Calculations on cubic CrCs4S4 (space group I-43m, #217) with PBE yield a net moment of 0.22 μB/atom.
Calculations on rhombohedral DyLiS2 (space group R-3m, #166) with PBEsol yield an energy of formation of -1.90 eV/atom.
With r2SCAN, we obtain for rhombohedral ScAuCd2Te4 (space group R3m, #160) a volume of 34.6 Å³/atom.
Calculations on orthorhombic Ni2Mn2BaAs3 (space group Cmc2_1, #36) with r2SCAN yield a largest atomic moment of 3.72 μB, a magnetisation of 0.56 T, a size of the spin polarisation at Fermi level of 40 % and a lead of parallel spins over the best other order of 7 meV per magnetic atom.
With r2SCAN, we obtain for double perovskite RuCoLa2O6 a density of 7.16 g/cm³, an energy above competing phases of 0 meV/atom and a cohesive energy of 6.10 eV/atom.
Calculations on orthorhombic LuCl3 (space group Immm, #71) with PBE yield a volume of 32.9 Å³/atom.
With r²SCAN+U+rVV10, we obtain for orthorhombic MnLi2Cl4 (space group Cmmm, #65) a density of 2.58 g/cm³ and an energy above competing phases of 1 meV/atom.
With HSE06, we obtain for cubic Na3KCl4 (space group Pm-3m, #221) a calculated least direct gap of 6.29 eV.